First-principles data

Q: What does r²SCAN+U give for GeVO4 (P-1)?
A: The formation energy from the elements is -2.15 eV per atom.

Q: What does r2SCAN give for CoNi3Si2 (Pmn21)?
A: The shear modulus is 94 GPa and the elastic modulus is 247 GPa.

Task: estimate the PBEsol result for Zr2Nb3Fe7 (P-3m1).
Answer: formation energy from the elements -0.17 eV per atom

Task: estimate the r2SCAN result for TiRu2O6 (P21/c).
Answer: volume per atom 10.5 Å^3/atom

Q: What does r2SCAN give for Sr3CaH6F2 (Pm)?
A: The net magnetic moment μ is 0.00 μB/atom.

Task: estimate the r2SCAN result for the Cu3Sn (001) surface (Cmcm).
Answer: surface energy γ 1.01 J m-2

Task: estimate the r²SCAN+rVV10 result for CsIn4Bi3 (R-3c).
Answer: shear modulus 15 GPa and elastic modulus 38 GPa

Task: estimate the r2SCAN result for Ra2BaIrO6 (R-3) (species: H2O).
Answer: −ΔE_rxn for H2O uptake 1.23 eV per molecule and H2O mass uptake (step 1) 2.1 %

Q: What does r2SCAN give for Hf3Tc4Zn (Im-3m)?
A: The incompressibility is 195 GPa.

Q: What does r²SCAN+rVV10 give for Sc4Se5 (C2/m)?
A: The density is 4.82 g/cm3, the energy relative to competing phases is 19 meV atom⁻¹, the atomization energy per atom is 5.32 eV per atom and the N(EF) is 0.43 per eV per atom.

Q: What does HSE06 give for germania (Pnma)?
A: The formation energy from the elements is -1.66 eV per atom.
In experiments on GeO2 (hexagonal, P3121), the formation enthalpy is -551 kJ/mol (298 K).

Task: estimate the r2SCAN result for TmPtScO5 (P1).
Answer: formation energy from the elements -2.71 eV per atom

Task: estimate the r2SCAN result for InHf3N5 (Cm).
Answer: density 10.10 g/cm3, energy relative to competing phases 69 meV atom⁻¹ and atomization energy per atom 6.46 eV per atom

Q: What does r2SCAN give for Zr3O (P-31m)?
A: The shear modulus is 70 GPa and the elastic modulus is 180 GPa.

Task: estimate the HSE06 result for Ca3P2 (R-3c).
Answer: calculated energy band gap 2.19 eV

Q: What does r2SCAN give for Rb6Ba2CaI12 (R-3)?
A: The calculated energy band gap is 4.19 eV.

Task: estimate the r2SCAN result for HfTa3Mn3Fe4Zn (P3m1).
Answer: shear modulus 95 GPa and elastic modulus 234 GPa

Task: estimate the r²SCAN+rVV10 result for the GaSn4Sb (10-10) surface (P63mc).
Answer: surface energy γ 0.64 J m-2

Q: What does r2SCAN give for In2B (C2/m)?
A: The net magnetic moment μ is 0.00 μB/atom.

Q: What does r2SCAN give for Co10SnB3 (Fm-3m)?
A: The density is 8.59 g/cm3, the energy relative to competing phases is 81 meV atom⁻¹, the atomization energy per atom is 4.98 eV per atom and the N(EF) is 0.95 per eV per atom.

Task: estimate the r²SCAN+rVV10 result for CoGaNbS4 (P21/m).
Answer: formation energy from the elements -0.89 eV per atom

Q: What does r²SCAN+U give for AgCo(SeO4)2 (C2/m)?
A: The net magnetic moment μ is 0.00 μB/atom.

Task: estimate the HSE06 result for Ra2TiO4 (P21/c).
Answer: E (HSE06) 73 GPa, shear modulus 28 GPa, B 61 GPa, minimum single-crystal shear modulus G_min 17.7 GPa and k_min 0.6 W/m-K

Task: estimate the r²SCAN+rVV10 result for BiCu4O3 (P-1).
Answer: volume per atom 13.1 Å^3/atom